Calculated properties

r2SCAN+rVV10 run on P2Se (P21/m), at 600 K finished: heat-carrier mean free path (median) = 17 nm, median velocity of the phonons responsible for heat conduction = 2.5 km/s, median relaxation time of heat-carrying phonons = 5.7 ps
DFT-r2SCAN run on ZnSc2Se4 (Fd-3m), 300 K finished: heat-carrier mean free path (median) = 100 nm, median velocity of the phonons responsible for heat conduction = 2.4 km/s, median relaxation time of heat-carrying phonons = 33 ps
DFT-r2SCAN run on α-hafnium oxyphosphate (C2/m), 300 K finished: heat-carrier mean free path (median) = 42 nm, median velocity of the phonons responsible for heat conduction = 2.8 km/s, median relaxation time of heat-carrying phonons = 11 ps
DFT-r2SCAN run on Y3ScS6 (R-3), at 300 K finished: heat-carrier mean free path (median) = 96 nm, median velocity of the phonons responsible for heat conduction = 2.7 km/s, median relaxation time of heat-carrying phonons = 28 ps